According to transition-state theory on HSE06-D3(BJ)//r2SCAN+rVV10, bis(ethylcyclopentadienyl)ruthenium adsorbed on a full inhibitor layer of acetylacetone (enol) (bound by Hacac → C5H7O2* + H*; 0.7 per nm²) on amorphous SiO₂ surface bearing 4.1 OH groups per nm² (slab cell with a surface area of 1.45 nm²) (remark: not checked against measurements; one patch of a glass that a learned potential made; the slab has a lower form; with estimated vibrations) has an Arrhenius E_a for molecular desorption at 250 °C of 1.03 eV, a log10 of the rate constant for non-dissociative desorption in s⁻¹ at 150 °C of 5.9, a log10 of the rate constant for non-dissociative desorption in s⁻¹ at 250 °C of 8.3 and a log10 of the rate constant for non-dissociative desorption in s⁻¹ at 350 °C of 9.9.
According to transition-state theory on HSE06-D3(BJ)//r2SCAN+rVV10, MoCl5 adsorbed on amorphous HfO₂ surface bearing 6.7 OH groups per nm² (slab cell with a surface area of 1.19 nm²) (remark: not checked against measurements; includes a rearrangement of the surface; one patch of a glass that a learned potential made) has an Arrhenius E_a for molecular desorption at 250 °C of 2.99 eV, a log10 of the rate constant for non-dissociative desorption in s⁻¹ at 150 °C of -17.7, a log10 of the rate constant for non-dissociative desorption in s⁻¹ at 250 °C of -10.8, a log10 of the rate constant for non-dissociative desorption in s⁻¹ at 350 °C of -6.2 and a log10 of the rate constant for non-dissociative desorption in s⁻¹ at 450 °C of -2.9.
At the transition-state theory on rev-vdW-DF2//r2SCAN+rVV10 level, HfCl4 adsorbed on a full inhibitor layer of thiophene (bound by thiophene → C4H4S*; 2.5 per nm²) on clean Ru(0001) (slab cell with a surface area of 1.57 nm²) (remark: not checked against measurements; with estimated vibrations) shows an Arrhenius E_a for molecular desorption at 250 °C of 0.81 eV, a log10 of the rate constant for non-dissociative desorption in s⁻¹ at 150 °C of 7.9, a log10 of the rate constant for non-dissociative desorption in s⁻¹ at 250 °C of 9.8 and a log10 of the rate constant for non-dissociative desorption in s⁻¹ at 350 °C of 11.0.
At the transition-state theory on r2SCAN+rVV10 level, butanethiol adsorbed on β-Si3N4(0001) with 6.0 OH and 6.0 NH per nm² (1.50 nm² cell) (remark: not checked against measurements; the slab has a lower form) shows an Arrhenius E_a for molecular desorption at 250 °C of 0.51 eV, a log10 of the desorption prefactor of the molecularly adsorbed species in s⁻¹ at 250 °C of 17.0, a log10 of the rate constant for non-dissociative desorption in s⁻¹ at 150 °C of 11.0, a log10 of the rate constant for non-dissociative desorption in s⁻¹ at 250 °C of 12.1 and a log10 of the rate constant for non-dissociative desorption in s⁻¹ at 350 °C of 12.9.
At the transition-state theory on optB88-vdW//r2SCAN+rVV10 level, tris(cyclopentadienyl)lanthanum adsorbed on bare W(110) (1.13 nm² cell) (remark: not checked against measurements; crowded by its periodic images; the adsorbed molecule has a nearly broken bond) shows an Arrhenius E_a for molecular desorption at 250 °C of 2.98 eV, a log10 of the rate constant for non-dissociative desorption in s⁻¹ at 150 °C of -16.0, a log10 of the rate constant for non-dissociative desorption in s⁻¹ at 250 °C of -9.2, a log10 of the rate constant for non-dissociative desorption in s⁻¹ at 350 °C of -4.6 and a log10 of the rate constant for non-dissociative desorption in s⁻¹ at 450 °C of -1.3.
According to transition-state theory on r2SCAN+rVV10, tricarbonyl(cycloheptatriene)molybdenum adsorbed on a full inhibitor layer of aniline (bound by aniline → C6H6N* + ½ H2; 2.6 per nm²), less one molecule per cell, on clean Mo(110) (slab cell with a surface area of 1.54 nm²) (remark: not checked against measurements; the adsorbed molecule has taken so much charge that it has all but reacted; with estimated vibrations) has an Arrhenius E_a for molecular desorption at 250 °C of 5.43 eV, a log10 of the desorption prefactor of the molecularly adsorbed species in s⁻¹ at 250 °C of 21.3, a log10 of the rate constant for non-dissociative desorption in s⁻¹ at 150 °C of -43.4, a log10 of the rate constant for non-dissociative desorption in s⁻¹ at 250 °C of -31.0 and a log10 of the rate constant for non-dissociative desorption in s⁻¹ at 350 °C of -22.6.
According to transition-state theory on HSE06-D3(BJ)//r2SCAN+rVV10, MoCl5 adsorbed on a full inhibitor layer of (dimethylamino)dimethyl(octyl)silane (bound by SiMe2(nOct)(NMe2) + H* → SiC10H23* + C2H7N; 2.7 per nm²), less one molecule per cell, on amorphous Al₂O₃ surface bearing 7.2 OH groups per nm² (slab cell with a surface area of 1.11 nm²) (remark: not checked against measurements; energies may be too low, as the slab itself rearranged; it binds more strongly between the inhibitors; one patch of a glass that a learned potential made; rates may be too high at low temperature; the slab has a lower form; with estimated vibrations) has an Arrhenius E_a for molecular desorption at 400 °C of 0.85 eV, a log10 of the rate constant for non-dissociative desorption in s⁻¹ at 250 °C of 8.3, a log10 of the rate constant for non-dissociative desorption in s⁻¹ at 400 °C of 10.2 and a log10 of the rate constant for non-dissociative desorption in s⁻¹ at 550 °C of 11.3.
According to transition-state theory on rev-vdW-DF2//r2SCAN+rVV10, MoOCl4 adsorbed on a full inhibitor layer of ethanol (bound by EtOH → C2H5O* + ½ H2; 6.7 per nm²), less one molecule per cell, on TiN(100) (clean surface) (slab cell with a surface area of 1.78 nm²) (remark: not checked against measurements; with estimated vibrations) has an Arrhenius E_a for molecular desorption at 400 °C of 1.96 eV, a log10 of the rate constant for non-dissociative desorption in s⁻¹ at 250 °C of 0.0, a log10 of the rate constant for non-dissociative desorption in s⁻¹ at 400 °C of 4.2 and a log10 of the rate constant for non-dissociative desorption in s⁻¹ at 550 °C of 6.9.